Calculated properties

| Crystal | Case | Theory | Remark | Zn 2p BE shift vs. mean Zn BE of the defect-free film [eV] |
|---|---|---|---|---|
| a-InGaZnO (In:Ga:Zn = 5:1:3) | Zn atom (with a share of the trapped electrons; neighbours O at 2.01, 2.03 and 2.04 Å; nearest metal Zn at 2.66 Å; 1.55 Å from the defect) at an O vacancy (charge 0; the missing O was bonded to 2 In and 2 Zn; nearest metals Zn at 1.6 Å, Zn at 1.7 Å, In at 2.0 Å, In at 2.3 Å and Ga at 3.3 Å) | HSE06 ΔSCF on r²SCAN geometries | not checked against measurements; a learned potential made the glass; the structure isn't a minimum in HSE06 | 0.48 |